Calculated properties

- BH3(ads) on bare cubic-phase TaN(100), distorted, non-dissociative adsorption, θ = 0.65 nm⁻²: r2SCAN+rVV10 (remark: the thin slab distorts; the surface is metastable, as it has a lower form) shortest bond from adsorbate B to surface Ta 2.57 angstrom, shortest bond from adsorbate H to surface Ta 2.01 angstrom, shortest bond from adsorbate B to surface N 1.50 angstrom, largest change in B–H bond distance upon adsorption 0.122 angstrom